Computed values

Within DFT-HSE06, Se3TeW2 in #44 is found to have a calculated band gap of 1.3 eV.

Within DFT-HSE06, BiRhSe in #198 is found to have a calculated band gap of 0.7 eV.

Al3CuLa in #107 (same cell size and shape as LaAuAl3) was studied in BLYP, where its calculated band gap equals 0.0 eV.

Within PBE0-1/3+SOC, Cs2NaLiZn2O4 in Cm is found to have a calculated band gap of 5.0 eV.

Al2BP3 in #119 (strained +2.25% in shear between [110] and [001]) was studied in DFT-HSE06, where its calculated band gap equals 1.7 eV.

Ca2FP in #59 (under biaxial strain of +1% in the (001) plane) was studied in rVV10, where its calculated band gap equals 1.2 eV.

Within B1WC, AsCaCdH in #186 (uniaxial [11-20] strain of +1.5%, laterally clamped) is found to have a calculated band gap of 1.9 eV.

AlGa4P4Sb in R3m was studied in r²SCAN0, where its calculated band gap equals 1.4 eV.

Within DFT-HSE06, Al3Cu3NbTi in #99 is found to have a calculated band gap of 0.0 eV.

C3Si2Ti in #156 (under biaxial strain of +0.5% in the (10-10) plane) was studied in WC, where its calculated band gap equals 1.2 eV.

Within DFT (LDA), Li2MgZnAs2 in P-4m2 (1 + 1 superlattice) is found to have a calculated band gap of 1.1 eV.

Within r²SCAN+D4, Al2Mg2Se5 in #164 is found to have a calculated band gap of 1.9 eV.

S2Se2Sn3Te2 in #156 (same cell size and shape as Pt3S2Se2Te2) was studied in DFT (LDA) (remark: doubtful: it relaxed to a cell whose proportions differ from the given one's by over 8%), where its calculated band gap equals 0.0 eV.

Within DD-RSH-CAM, BrCoO6Sr in #149 (+1% [0001] uniaxial strain) is found to have a calculated band gap of 4.7 eV.

Within r²SCAN+rVV10+SOC, AgCuHgSnTe4 in #82 (P = 8 GPa) is found to have a calculated band gap of 0.0 eV.

ZrPtNiZn in Imm2 was studied in r²SCAN+rVV10, where its calculated band gap equals 0.0 eV.

Within r²SCAN+D3(BJ)-ATM, Ga7As6Sb in R3m (on the lattice of In7As6Sb) is found to have a calculated band gap of 0.0 eV.

Within HSE06+D3(BJ), Br2ILa in #36 (-1% [100] uniaxial strain) is found to have a calculated band gap of 3.4 eV.

CdGe3I8 in #166 was studied in RS-DDH+SOC, where its calculated band gap equals 2.6 eV.

Mg2NbO6Y in #146 was studied in r²SCAN50, where its calculated band gap equals 8.9 eV.

Within DFT-PBEsol, AlHg3La in #107 (under biaxial strain of -0.5% in the (001) plane) is found to have a calculated band gap of 0.0 eV.

Ca3MgO in #221 (same cell size and shape as Ba3MgO) was studied in HISS, where its calculated band gap equals 0.0 eV.

Within PBEsol+D3, S3SeSn2 in #2 (under biaxial strain of -0.8% in the (100) plane) is found to have a calculated band gap of 0.8 eV.

Within LDA (VWN), TiPtTe4 in P-3m1 is found to have a calculated band gap of 0.0 eV.